First-principles data

PET-OMAD-S (machine-learned potential) run on rhombohedral ScNaS₂ (space group #166) finished: ΔHf = -1.80 eV/atom